{"formula": "Sm2O2(CO3)", "sg": "Cmcm", "xc": "r2SCAN", "E_form [eV per atom]": -3.0}
{"formula": "Ga5AlO9", "sg": "P-3", "xc": "HISS", "calculated HISS band gap [eV]": 6.28, "calculated excess of the smallest direct bandgap over the fundamental bandgap at the HISS level [eV]": 0.22}
{"formula": "MgZnTe2", "sg": "No. 122", "xc": "r2SCAN", "K0 [GPa]": 43}
{"formula": "MgZnBe2Se4", "sg": "No. 82", "xc": "r2SCAN+rVV10", "E_form [eV per atom]": -1.0}
{"formula": "Ba2PbTiO6", "sg": "No. 225", "case": "neutral missing O atom, O-rich growth conditions", "xc": "r2SCAN+rVV10", "formation energy E_f [eV]": 2.4}
{"formula": "δ-Pd2Al3", "sg": "No. 164", "case": "(01-11) surface", "xc": "r2SCAN", "work function Φ [eV]": 4.4}
{"formula": "MgIn2S4", "sg": "Imma", "xc": "r2SCAN+rVV10", "G [GPa]": 29, "Young's modulus [GPa]": 77}
{"formula": "ZnBrCl", "sg": "I212121", "xc": "r2SCAN", "cell volume per atom [Å³ per atom]": 28}
{"formula": "Ti3Cd2B4", "sg": "No. 164", "xc": "PBEsol", "cell volume per atom [Å³ per atom]": 12}
{"formula": "Pa2N3F", "sg": "No. 132", "case": "neutral missing N atom, N-rich growth conditions", "xc": "r2SCAN", "formation energy E_f [eV]": 3.0}
{"formula": "Y2Bi4O8Te", "sg": "P4/mmm", "xc": "r2SCAN+rVV10", "K0 [GPa]": 65}
{"formula": "MgWO4", "sg": "No. 2", "case": "He interstitial", "xc": "r2SCAN", "interstitial helium binding energy [eV]": -0.63, "relaxation volume of one He interstitial [Å^3]": 11.1, "change in total magnetic moment of the cell on adding one He atom [Bohr magnetons]": 0.00}
{"formula": "KY4Th3As6Te2", "sg": "P2/m", "xc": "r2SCAN", "K0 [GPa]": 67}
{"formula": "M'-GdTaO4", "xc": "r2SCAN", "density ρ [g/cc]": 8.81, "energy above the convex hull of competing phases [meV atom⁻¹]": -62, "crystal binding energy relative to isolated atoms [eV per atom]": 7.38}
{"formula": "Si6Se", "sg": "No. 63", "xc": "r2SCAN+rVV10", "density ρ [g/cc]": 2.77, "energy above the convex hull of competing phases [meV atom⁻¹]": 33, "crystal binding energy relative to isolated atoms [eV per atom]": 4.59}
{"formula": "In12Ga4BiP15", "sg": "No. 115", "xc": "r2SCAN", "cell volume per atom [Å³ per atom]": 25}